DFT results

The point defect Co_{Ni} in NiFeZr4 (I422) (1 out of 4) was studied in HSE, where its ΔE_sub equals 0.5 eV.

In substituting for Sc in ScSb3S6 (P21/m) (1 in 4) was studied in r2SCAN+D3(BJ), where its ΔE_sub equals 4.2 eV.

The point defect Sb_{Si} (6-fold site) in Ni12Zr2Si7 (P-3) (1 out of 14) was studied in SevenNet-0 (machine-learned potential), where its ΔE_sub equals 1.3 eV.

The point defect Bi_{Ru} in ruthenium monoboride (RuB) (P-6m2) (1 out of 18) was studied in r²SCAN, where its ΔE_sub equals 6.8 eV.